{"formula": "Y6AlCr2N3", "sg": "C2/m", "xc": "r²SCAN", "remark": "not the ground state", "average distance between Cr and its 12 nearest neighbours [Å]": 3.338, "average distance between Al and its 12 nearest neighbours [Å]": 3.334}
{"formula": "monoclinic Al2CrN3Y6", "sg": "C2/m", "xc": "r²SCAN", "remark": "not the ground state", "average distance between Cr and its 12 nearest neighbours [Å]": 3.347, "average distance between Al and its 12 nearest neighbours [Å]": 3.339}